transition state 2 for aqueous-phase rupture of the Si–N bond by H₂O with H3PO4 assistance in a Si(OH)3-N(CH3)2 cluster representing SiCN (3 further explicit waters, etchant at 1 mol/L, associative path; at this point: H transfer) was studied in B3LYP-D4/C-PCM, where its internuclear distance of the scissile Si–N bond to the leaving group equals 2.040 Å and its imaginary frequency magnitude equals 604 cm^-1.
Within B3LYP-D4/C-PCM, the second transition state in the aqueous cleavage of the Si-N bond of Si(NHSiH3)(NH2)2-NHSiH3 (a cluster model of silicon nitride) by acid hydrolysis with H3O⁺ (3 further explicit waters, etchant at 1 mol/L, associative path; at this point: 3 H transfers) is found to have an internuclear distance of the scissile Si–N bond to the leaving group of 1.739 Å and an imaginary frequency magnitude of 414 cm^-1.
intermediate 1 for Si-N cleavage of Si(NH2)3-NHSi(NH2)3 (Si3N4 cluster model) by HF in aqueous solution (3 further explicit waters, etchant at 1 mol/L, associative path; at this point: adduct) was studied in B3LYP-D4/C-PCM, where its internuclear distance of the scissile Si–N bond to the leaving group equals 1.751 Å, its new Si–F bond length equals 1.725 Å and its angle of the new bond relative to the bond to the leaving group equals 92 deg.
Within B3LYP-D4/C-PCM, the third transition structure along the aqueous pathway for H2SO4-facilitated Si–N scission by water in silicon nitride modeled as a SiF3-N(SiH3)2 cluster (3 further explicit waters, etchant at 1 mol/L, its parts already together, associative path; at this point: Si-O forms) is found to have an internuclear distance of the scissile Si–N bond to the leaving group of 1.961 Å, an imaginary frequency magnitude of 78 cm^-1, a forming Si–O bond distance of 3.016 Å and an angle of the bond being formed to the leaving-group bond of 86 deg.
Within ωB97X-D3(BJ), the transition state of the gas-phase reaction Si(CH3)3(NHSi(CH3)3) + cyclo[NHSiH2NHSiH2] → Si(CH3)3(cyclo[NSiH2NHSiH2]) + Si(CH3)3(NH2) (singlet path; second reactant: a molecular model of a silazane ring of two Si; surface modeled: silicon nitride) is found to have a distance between the Si and N atoms of the bond being broken of 1.89 Å, a MBO(Si–N) for the breaking bond of 0.77, a distance between the H and N atoms of the bond being broken of 1.60 Å, a MBO(H–N) for the breaking bond of 0.20, a forming Si–N bond length of 2.37 Å and a MBO of the forming Si–N bond of 0.39.
Within B3LYP-D4/C-PCM, the third intermediate in the aqueous cleavage of the Si-N bond of Si(NHSiH3)(OH)2-NHSiH3 (a cluster model of silicon nitride) by acid hydrolysis with H3O⁺ (3 further explicit waters, etchant at 1 mol/L, associative path; at this point: adduct) is found to have an internuclear distance of the scissile Si–N bond to the leaving group of 1.991 Å.
Within B3LYP-D4/C-PCM, the second intermediate in the aqueous cleavage of the Si-N bond of Si(NHSiH3)(NH2)2-NHSiH3 (a cluster model of silicon nitride) by HF with H3O⁺ (3 further explicit waters, etchant at 1 mol/L, its parts already together, associative path; at this point: adduct) is found to have an internuclear distance of the scissile Si–N bond to the leaving group of 1.780 Å.
the second transition state in the aqueous cleavage of the Si-N bond of Si(OSiH3)(NH2)2-NHSiH3 (a cluster model of silicon oxynitride) by F⁻ (3 further explicit waters, etchant at 1 mol/L, associative path; at this point: H transfer) was studied in B3LYP-D4/C-PCM, where its internuclear distance of the scissile Si–N bond to the leaving group equals 1.934 Å and its imaginary frequency magnitude equals 860 cm^-1.
the first intermediate in the aqueous cleavage of the Si-N bond of SiF3-NH2 (a cluster model of silicon nitride) by H3PO4 (3 further explicit waters, etchant at 1 mol/L, associative path; at this point: adduct) was studied in B3LYP-D4/C-PCM, where its internuclear distance of the scissile Si–N bond to the leaving group equals 1.719 Å, its new Si–O bond length equals 1.702 Å and its angle of the new bond relative to the bond to the leaving group equals 121 deg.
Within B3LYP-D4/C-PCM, the second intermediate in the aqueous cleavage of the Si-N bond of SiF2-NH in the ring SiF2NH(SiH2NH)2 (a cluster model of silicon nitride) by OH⁻ (3 further explicit waters, etchant at 1 mol/L, associative path; at this point: adduct) is found to have an internuclear distance of the scissile Si–N bond to the leaving group of 2.021 Å, a new Si–O bond length of 1.640 Å and an angle of the new bond relative to the bond to the leaving group of 91 deg.
TS2 (Si–N hydrolysis assisted by HF, Si nitride model cluster Si(NH2)3-NH2, aqueous phase) (3 further explicit waters, etchant at 1 mol/L, associative path; at this point: 2 H transfers) was studied in B3LYP-D4/C-PCM, where its internuclear distance of the scissile Si–N bond to the leaving group equals 1.994 Å and its imaginary frequency magnitude equals 703 cm^-1.
Within B3LYP-D4/C-PCM, the third transition state in the aqueous cleavage of the Si-N bond of Si(OSiH3)2(OH)-NHSiH3 (a cluster model of silicon oxynitride) by water (3 further explicit waters, in pure water, associative path; at this point: H transfer) is found to have an internuclear distance of the scissile Si–N bond to the leaving group of 1.806 Å and an imaginary frequency magnitude of 633 cm^-1.
Within B3LYP-D4/C-PCM, the third transition state in the aqueous cleavage of the Si-N bond of SiF3-N(SiH3)2 (a cluster model of silicon nitride) by two HF (3 further explicit waters, etchant at 1 mol/L, its parts already together, associative path; at this point: Si-O forms) is found to have an internuclear distance of the scissile Si–N bond to the leaving group of 1.957 Å, an imaginary frequency magnitude of 77 cm^-1, a forming Si–O bond distance of 3.026 Å and an angle of the bond being formed to the leaving-group bond of 85 deg.
Within B3LYP-D4/C-PCM, the third intermediate in the aqueous cleavage of the Si-N bond of Si(NH2)2F-NHSiH3 (a cluster model of silicon nitride) by two HF (3 further explicit waters, etchant at 1 mol/L, its parts already together, associative path; at this point: adduct) is found to have an internuclear distance of the scissile Si–N bond to the leaving group of 1.806 Å.
Si(NH2)2(OH)-NH2 (solvent: water) (prior to attack on the bond marked by the dash) was studied in B3LYP-D4/C-PCM, where its internuclear distance of the scissile Si–N bond to the leaving group equals 1.707 Å.
the pre-reactive complex for gas-phase ligand exchange between SiH3N(CH3)2 and BH3 to form SiH4 and BH2N(CH3)2 (calculated as a singlet) was studied in ωB97X-D3(BJ), where its d(Si–N) for the bond broken by the reaction equals 1.80 Å, its Mayer bond order for the silicon–nitrogen bond that undergoes cleavage in the reaction equals 0.89, its d(B–H) for the bond broken by the reaction equals 1.22 Å, its Mayer bond order for the boron–hydrogen bond that undergoes cleavage in the reaction equals 0.95, its r_Si–H (bond formed during the reaction) equals 2.88 Å and its Si–H Mayer BO (bond made in the reaction) equals 0.00.
Within ωB97X-D3(BJ), the gas-phase reaction Si(CH3)3(OCH3) + Si(NH2)(OSiH3)3 → Si(CH3)3(NHSi(OSiH3)3) + CH3OH (second reactant: a molecular model of an amino group on oxide; surface modeled: silicon oxynitride) is found to have a d(Si–N) of the new bond in the first product of 1.75 Å, a Si–N Mayer bond order in the first product (new bond) of 1.01, a Hirshfeld charge q(Si) at the first product's reaction site of 0.43 e, a length of the new hydrogen–oxygen bond in the second reaction product of 0.96 Å and a MBO of the newly formed H–O bond in product 2 of 0.98.
Within B3LYP-D4/C-PCM, the intermediate in the aqueous cleavage of the Si-N bond of Si(OH)3-NH2 (a cluster model of silicon nitride) by water (helped by acetic acid) (3 further explicit waters, etchant at 1 mol/L, associative path; at this point: adduct) is found to have an internuclear distance of the scissile Si–N bond to the leaving group of 1.992 Å.
the reactant complex of the gas-phase ligand exchange Si(CH3)3(N(CH3)2) + AlH3 → SiH(CH3)3 + AlH2(N(CH3)2) (calculated as a singlet) was studied in ωB97X-D3(BJ), where its d(Si–N) for the bond broken by the reaction equals 1.82 Å, its Mayer bond order for the silicon–nitrogen bond that undergoes cleavage in the reaction equals 0.84, its d(Al–H) for the bond broken by the reaction equals 1.61 Å, its Mayer bond order for the aluminum–hydrogen bond that undergoes cleavage in the reaction equals 0.94, its r_Si–H (bond formed during the reaction) equals 3.28 Å and its Si–H Mayer BO (bond made in the reaction) equals 0.00.
the first transition state in the aqueous cleavage of the Si-N bond of Si(CH2SiH3)(OH)2-NHSiH3 (a cluster model of SiCN) by HF with H3O⁺ (3 further explicit waters, etchant at 1 mol/L, its parts already together, associative path; at this point: Si-F forms) was studied in B3LYP-D4/C-PCM, where its internuclear distance of the scissile Si–N bond to the leaving group equals 1.884 Å, its imaginary frequency magnitude equals 172 cm^-1, its forming Si–F bond distance equals 2.420 Å and its angle of the bond being formed to the leaving-group bond equals 170 deg.
Within B3LYP-D4/C-PCM, the first transition state in the aqueous cleavage of the Si-N bond of Si(NH2)2(OH)-NHSiH3 (a cluster model of silicon nitride) by water (helped by NH4⁺) (3 further explicit waters, etchant at 1 mol/L, associative path; at this point: Si-O forms and H transfer) is found to have an internuclear distance of the scissile Si–N bond to the leaving group of 1.710 Å, an imaginary frequency magnitude of 112 cm^-1, a forming Si–O bond distance of 2.460 Å and an angle of the bond being formed to the leaving-group bond of 86 deg.
gaseous Si(NMe2)3(OPh) was studied in PBE0-D3(BJ), where its d_Si-N (central atom-ligand bond) equals 1.708 Å, its d_Si-O (central atom-ligand bond) equals 1.666 Å, its partial charge on the central Si from IAO population analysis equals 1.57 e and its Q_Bader of the central Si equals 3.18 e.
Within B3LYP-D4/C-PCM, the first transition state in the aqueous cleavage of the Si-N bond of Si(OPO(OH)2)(OH)2-NHSiH3 (a cluster model of nitride in phosphoric acid) by H3PO4 (3 further explicit waters, etchant at 1 mol/L, associative path; at this point: Si-O forms and 2 H transfers) is found to have an internuclear distance of the scissile Si–N bond to the leaving group of 1.846 Å, an imaginary frequency magnitude of 104 cm^-1, a forming Si–O bond distance of 2.426 Å and an angle of the bond being formed to the leaving-group bond of 175 deg.
the fourth intermediate in the aqueous cleavage of the Si-N bond of Si(NH2)2F-NHSiH3 (a cluster model of silicon nitride) by H3PO4 (2 further explicit waters, etchant at 1 mol/L, associative path; at this point: adduct) was studied in B3LYP-D4/C-PCM, where its internuclear distance of the scissile Si–N bond to the leaving group equals 1.809 Å.